- electron-induced loss of a singly charged chlorine cation from gas-phase AlCl(NiPr2) leaving neutral Al(NiPr2) and 2 free electrons: r2SCAN-D4//ωB97X-D3(BJ) (remark: not checked against measurements) thermochemical threshold at 0 K 16.64 eV
- gas-phase ion-pair dissociation e⁻ + OAc → CH3CO⁺ + O⁻ + e⁻, parent molecule: the neutral radical of the acetato ligand: CCSD(T)//ωB97X-D3(BJ) (remark: not checked against measurements) thermochemical threshold at 0 K 9.85 eV